| formula | case | theory | remark | initial-state O 1s binding-energy shift (relative to its element's mean in the defect-free film) [eV] | initial-state O 1s binding-energy shift (relative to the same atom without the defect) [eV] |
|---|---|---|---|---|---|
| amorphous oxide of In and Zn in the atomic ratio 1:1 | O atom (bonded to 2 In and 2 Zn; 3.24 Å from the defect) at an O vacancy (charge 0; the missing O was bonded to 2 In and 2 Zn; nearest metals In at 1.4 Å, Zn at 1.7 Å, In at 2.6 Å, Zn at 2.7 Å and Zn at 3.0 Å) | r2SCAN meta-GGA | not checked against measurements; a learned potential made the glass; it may ionize in a larger cell; with the core hole its sign may differ | 0.32 | -0.06 |